With LAK on r2SCAN geometries, we obtain for an O atom (bonded to 2 In and 1 Ga at 1.83 to 2.16 Å) in InGaZnO4 (amorphous, low density, 5.53 g/cm³) (defect-free, quenched sample 3) (remark: such values missed their lab check; a learned potential made the glass) a quadrupole coupling C_Q of ¹⁷O of 5.27 MHz. With DFT (r2SCAN), we obtain for an O atom (bonded to 1 In, 2 Ga and 1 Zn; 2.70 Å from the defect) at interstitial H (charge -1; as H on metal; nearest metals Ga at 1.6 Å, Zn at 2.1 Å, Ga at 2.6 Å, Zn at 2.7 Å and Ga at 3.1 Å) in amorphous phase of In-Ga-Zn-O with 1:1:2 cation stoichiometry (remark: such values missed their lab check; a learned potential made the glass; usually not the lowest form at this charge) a quadrupole coupling C_Q of ¹⁷O of 2.12 MHz and a field-gradient asymmetry η of 0.64. Calculations on an O atom (bonded to 1 In and 2 Ga at 1.85 to 2.14 Å) in amorphous phase of In-Ga-Zn-O with 2:1:1 cation stoichiometry (defect-free, quenched sample 6) with LAK on r2SCAN geometries (remark: such values missed their lab check; a learned potential made the glass) yield a quadrupole coupling C_Q of ¹⁷O of 4.61 MHz. Calculations on an O atom (bonded to 2 In, 1 Ga and 1 Zn; 3.66 Å from the defect) at interstitial H (charge -1; as a hydroxyl; nearest metals Ga at 2.5 Å, In at 2.6 Å, In at 2.7 Å, Ga at 2.8 Å and In at 3.1 Å) in amorphous phase of In-Ga-Zn-O with 4:1:1 cation stoichiometry with HSE06 on r2SCAN geometries (remark: such values missed their lab check; a learned potential made the glass; metals trap two of the electrons, and in HSE06 such forms are almost never as stable as charge +1; includes a lasting rearrangement of the glass) yield a quadrupole coupling C_Q of ¹⁷O of 3.15 MHz.